1. bare θ-TaN(0001), ending in Ta, surface Ta atom (bonded to H and 3 N, and to Si of the adsorbate; level with the adsorbate-free surface's top heavy atom) beside reacted SiMe3(NMe2) (split into C4H12NSi (on Ta), CH2 (on Ta) and H (on Ta)), at a coverage of 1.12/nm²: r2SCAN+rVV10 (remark: the surface is metastable, as it has a lower form; other products may be lower) d_Ta-H 1.99 angstrom, d$_{min}$(Ta–N) 2.22 angstrom, largest bond length d(Ta–N) 2.23 angstrom, surface–adsorbate Ta–Si bond length 2.69 angstrom